Rh2Si [Pnma], (111) top surface, current in that plane and perpendicular to [1-10], single crystal with fully diffuse surfaces / r2SCAN + a Boltzmann size-effect model (remark: not checked against measurements; its bulk resistivity comes from a calculation that missed its lab check) / 295 K resistivity of a square nanowire, 5 nm × 5 nm cross-section: 67.4 μΩ-cm / 295 K resistivity of a square nanowire, 10 nm × 10 nm cross-section: 56.0 μΩ-cm / 295 K resistivity of a square nanowire, 20 nm × 20 nm cross-section: 50.5 μΩ-cm
LuOs2Si2 [I4/mmm], (100) top surface, current along [010], single crystal with fully diffuse surfaces / r2SCAN + a Boltzmann size-effect model (remark: not checked against measurements; its bulk resistivity comes from a calculation that missed its lab check) / 295 K resistivity of a square nanowire, 5 nm × 5 nm cross-section: 49.6 μΩ-cm / 295 K resistivity of a square nanowire, 10 nm × 10 nm cross-section: 35.1 μΩ-cm / 295 K resistivity of a square nanowire, 20 nm × 20 nm cross-section: 27.8 μΩ-cm
CaAg [Cmcm], (011) top surface, current in that plane and perpendicular to [100], single crystal with fully diffuse surfaces / r2SCAN + a Boltzmann size-effect model (remark: not checked against measurements; its bulk resistivity comes from a calculation that missed its lab check) / 295 K resistivity of a square nanowire, 5 nm × 5 nm cross-section: 42.3 μΩ-cm / 295 K resistivity of a square nanowire, 10 nm × 10 nm cross-section: 27.5 μΩ-cm / 295 K resistivity of a square nanowire, 20 nm × 20 nm cross-section: 19.9 μΩ-cm
Cu3Au-type TiIr3, (111) top surface, current along [10-1], single crystal with fully diffuse surfaces / r2SCAN + a Boltzmann size-effect model (remark: not checked against measurements; its bulk resistivity comes from a calculation that missed its lab check) / 295 K resistivity of a square nanowire, 5 nm × 5 nm cross-section: 29.2 μΩ-cm / 295 K resistivity of a square nanowire, 10 nm × 10 nm cross-section: 20.9 μΩ-cm / 295 K resistivity of a square nanowire, 20 nm × 20 nm cross-section: 16.6 μΩ-cm
C54 TiSi2, (011) top surface, current in that plane and perpendicular to [100], single crystal with fully diffuse surfaces, with a the shortest axis and c the longest / r2SCAN + a Boltzmann size-effect model (remark: not checked against measurements; its bulk resistivity comes from a calculation that missed its lab check) / 295 K resistivity of a square nanowire, 5 nm × 5 nm cross-section: 43.4 μΩ-cm / 295 K resistivity of a square nanowire, 10 nm × 10 nm cross-section: 27.3 μΩ-cm / 295 K resistivity of a square nanowire, 20 nm × 20 nm cross-section: 19.1 μΩ-cm
NiAs-type IrSn, (0001) top surface, current along [11-20], single crystal with fully diffuse surfaces / r2SCAN + a Boltzmann size-effect model (remark: not checked against measurements; its bulk resistivity comes from a calculation that missed its lab check) / 295 K resistivity of a square nanowire, 5 nm × 5 nm cross-section: 29.5 μΩ-cm / 295 K resistivity of a square nanowire, 10 nm × 10 nm cross-section: 18.5 μΩ-cm / 295 K resistivity of a square nanowire, 20 nm × 20 nm cross-section: 13.0 μΩ-cm
TaPd2 [Immm], (110) top surface, current in that plane and perpendicular to [1-10], single crystal with fully diffuse surfaces / r2SCAN + a Boltzmann size-effect model (remark: not checked against measurements; its bulk resistivity comes from a calculation that missed its lab check) / 295 K resistivity of a square nanowire, 5 nm × 5 nm cross-section: 74.8 μΩ-cm / 295 K resistivity of a square nanowire, 10 nm × 10 nm cross-section: 53.6 μΩ-cm / 295 K resistivity of a square nanowire, 20 nm × 20 nm cross-section: 42.0 μΩ-cm
CaNi2Ge2 [I4/mmm], (001) top surface, current along [100], single crystal with fully diffuse surfaces / r2SCAN + a Boltzmann size-effect model (remark: not checked against measurements; its bulk resistivity comes from a calculation that missed its lab check) / 295 K resistivity of a square nanowire, 5 nm × 5 nm cross-section: 36.9 μΩ-cm / 295 K resistivity of a square nanowire, 10 nm × 10 nm cross-section: 28.1 μΩ-cm / 295 K resistivity of a square nanowire, 20 nm × 20 nm cross-section: 23.6 μΩ-cm
L12 Cu3Au [Pm-3m], (001) top surface, current in that plane and perpendicular to [100], single crystal with fully diffuse surfaces / r2SCAN + a Boltzmann size-effect model (remark: not checked against measurements; its bulk resistivity comes from a calculation that missed its lab check) / 295 K resistivity of a square nanowire, 5 nm × 5 nm cross-section: 20.0 μΩ-cm / 295 K resistivity of a square nanowire, 10 nm × 10 nm cross-section: 11.6 μΩ-cm / 295 K resistivity of a square nanowire, 20 nm × 20 nm cross-section: 7.31 μΩ-cm
yuanjiangite (AuSn), averaged over orientations, single crystal with fully diffuse surfaces / RPBE + a Boltzmann size-effect model (remark: not checked against measurements; its bulk resistivity comes from a calculation that missed its lab check) / 295 K resistivity of a square nanowire, 5 nm × 5 nm cross-section: 36.2 μΩ-cm / 295 K resistivity of a square nanowire, 10 nm × 10 nm cross-section: 24.5 μΩ-cm / 295 K resistivity of a square nanowire, 20 nm × 20 nm cross-section: 18.7 μΩ-cm / 295 K resistivity of a square nanowire, 50 nm × 50 nm cross-section: 15.4 μΩ-cm
B2 TiRe, averaged over orientations, single crystal with fully diffuse surfaces / r2SCAN with spin–orbit coupling + a Boltzmann size-effect model (remark: not checked against measurements; its bulk resistivity comes from a calculation that missed its lab check) / 295 K resistivity of a square nanowire, 5 nm × 5 nm cross-section: 19.7 μΩ-cm / 295 K resistivity of a square nanowire, 10 nm × 10 nm cross-section: 13.2 μΩ-cm / 295 K resistivity of a square nanowire, 20 nm × 20 nm cross-section: 9.89 μΩ-cm / 295 K resistivity of a square nanowire, 50 nm × 50 nm cross-section: 7.99 μΩ-cm
B20 RhSi [P213], averaged over orientations, single crystal with fully diffuse surfaces / r2SCAN with spin–orbit coupling + a Boltzmann size-effect model (remark: not checked against measurements; its bulk resistivity comes from a calculation that missed its lab check; leaves out conduction by topological surface states) / 295 K resistivity of a square nanowire, 5 nm × 5 nm cross-section: 229 μΩ-cm / 295 K resistivity of a square nanowire, 10 nm × 10 nm cross-section: 149 μΩ-cm / 295 K resistivity of a square nanowire, 20 nm × 20 nm cross-section: 107 μΩ-cm / 295 K resistivity of a square nanowire, 50 nm × 50 nm cross-section: 81.2 μΩ-cm
NiCuSb2 [P-3m1], (10-10) top surface, current in that plane and perpendicular to [-12-10], single crystal with fully diffuse surfaces / r2SCAN + a Boltzmann size-effect model (remark: not checked against measurements; its bulk resistivity comes from a calculation that missed its lab check) / 295 K resistivity of a square nanowire, 5 nm × 5 nm cross-section: 48.4 μΩ-cm / 295 K resistivity of a square nanowire, 10 nm × 10 nm cross-section: 31.4 μΩ-cm / 295 K resistivity of a square nanowire, 20 nm × 20 nm cross-section: 22.4 μΩ-cm
MoIr3 [P63/mmc], (11-20) top surface, current in that plane and perpendicular to [0001], single crystal with fully diffuse surfaces / r2SCAN + a Boltzmann size-effect model (remark: not checked against measurements; its bulk resistivity comes from a calculation that missed its lab check) / 295 K resistivity of a square nanowire, 5 nm × 5 nm cross-section: 30.5 μΩ-cm / 295 K resistivity of a square nanowire, 10 nm × 10 nm cross-section: 22.9 μΩ-cm / 295 K resistivity of a square nanowire, 20 nm × 20 nm cross-section: 18.8 μΩ-cm
Ta2N [P-3m1], (10-11) top surface, current along [-12-10], single crystal with fully diffuse surfaces / r2SCAN + a Boltzmann size-effect model (remark: not checked against measurements; its bulk resistivity comes from a calculation that missed its lab check) / 295 K resistivity of a square nanowire, 5 nm × 5 nm cross-section: 46.7 μΩ-cm / 295 K resistivity of a square nanowire, 10 nm × 10 nm cross-section: 34.1 μΩ-cm / 295 K resistivity of a square nanowire, 20 nm × 20 nm cross-section: 27.9 μΩ-cm
B27 TiSi, (011) top surface, current in that plane and perpendicular to [01-1], single crystal with fully diffuse surfaces / r2SCAN + a Boltzmann size-effect model (remark: not checked against measurements; its bulk resistivity comes from a calculation that missed its lab check) / 295 K resistivity of a square nanowire, 5 nm × 5 nm cross-section: 85.0 μΩ-cm / 295 K resistivity of a square nanowire, 10 nm × 10 nm cross-section: 52.8 μΩ-cm / 295 K resistivity of a square nanowire, 20 nm × 20 nm cross-section: 36.4 μΩ-cm